Calculated properties

With transition-state theory on rev-vdW-DF2//r2SCAN+rVV10, we obtain for the reaction O-VOCl2* + H2O → O-VOCl(OH)* + HCl (co-reactant's ligand exchange; following O-H* + VOCl3 → O-VOCl2* + HCl; the grafted V is bonded to one O of the surface) on α-cristobalite SiO2(101) with 4.9 single silanols per nm² (1.63 nm² cell) (remark: r2SCAN+rVV10 missed its lab check on barriers; the products lie above the transition state) a log10 of the rate of crossing the barrier in s⁻¹ (from the gas at 1 Torr, per free site, 100 °C) of 1.3, a log10 of the rate of crossing the barrier in s⁻¹ (from the gas at 1 Torr, per free site, 200 °C) of 1.2, a log10 of the rate of crossing the barrier in s⁻¹ (from the gas at 1 Torr, per free site, 300 °C) of 1.1, a log10 of the rate of crossing the barrier in s⁻¹ (from the gas at 1 Torr, per free site, 400 °C) of 1.0, a log10 of the rate constant of crossing the barrier in s⁻¹ (from the adsorbed state, 100 °C) of 4.1 and a log10 of the rate constant of crossing the barrier in s⁻¹ (from the adsorbed state, 200 °C) of 5.7.

With transition-state theory on rev-vdW-DF2//r2SCAN+rVV10, we obtain for the reaction SiH2Cl2(g) → SiHCl2* + H* (dissociative adsorption) at facing atoms of two dimer rows (bare Si and bare Si) on clean Si(001)-2×1 (2.36 nm² cell) (remark: r2SCAN+rVV10 missed its lab check on barriers; a state with two lone dangling bonds may have a lower, spin-polarized form) a log10 of the rate of crossing the barrier in s⁻¹ (from the gas at 1 Torr, per free site, 400 °C) of 2.7, a log10 of the rate of crossing the barrier in s⁻¹ (from the gas at 1 Torr, per free site, 600 °C) of 2.3, a log10 of the rate of crossing the barrier in s⁻¹ (from the gas at 1 Torr, per free site, 800 °C) of 2.2, a log10 of the rate of crossing the barrier in s⁻¹ (from the gas at 1 Torr, per free site, 1000 °C) of 2.1, a log10 of the rate constant of crossing the barrier in s⁻¹ (from the adsorbed state, 400 °C) of 11.5 and a log10 of the rate constant of crossing the barrier in s⁻¹ (from the adsorbed state, 600 °C) of 11.6.